First-principles data

At the DFT (PBEsol) level, SnBa3O4 in Pmm2, no. 25 (remark: without LO-TO splitting) shows a top optical phonon of 427 cm-1.

According to EAM (force field), CuPt4Co3 in P4/mmm, no. 123 (remark: without LO-TO splitting) has a top optical phonon of 245 cm-1.

According to rev-vdW-DF2, AuCu3-type Sn3Y (remark: without LO-TO splitting) has a top optical phonon of 140 cm-1.

According to rVV10, C10H6S2 in P-1, no. 2 (remark: without LO-TO splitting) has a top optical phonon of 3164 cm-1.

According to EAM (force field), Pt3Pd2Co2 in Imm2, no. 44 (remark: without LO-TO splitting) has a top optical phonon of 233 cm-1.

According to MACE-MPA-0 (machine-learned potential), Al2PtSc6 in P-62m, no. 189 (remark: without LO-TO splitting) has a top optical phonon of 209 cm-1.

At the DFT (PBEsol) level, Cd2Ni3Pt3 in Pmmm, no. 47 (remark: without LO-TO splitting) shows a top optical phonon of 222 cm-1.

According to DFT (PBEsol), Ga3Pd4MgCa2 in P-4m2, no. 115 (remark: without LO-TO splitting) has a top optical phonon of 274 cm-1.

According to PET-MAD-S 1.6 (machine-learned potential), Zn3Rh4P in I4/mmm, no. 139 (remark: without LO-TO splitting) has a top optical phonon of 284 cm-1.

At the DFT (PBEsol) level, Al4CuPtBa2 in Amm2, no. 38 (remark: without LO-TO splitting) shows a top optical phonon of 331 cm-1.

According to SevenNet-0 (machine-learned potential), YMn3Al9 in C2/m (remark: without LO-TO splitting) has a top optical phonon of 349 cm-1.

According to MACE-MPA-0 (machine-learned potential), Al4CuLaGe2 in R-3m, no. 166 (remark: without LO-TO splitting) has a top optical phonon of 279 cm-1.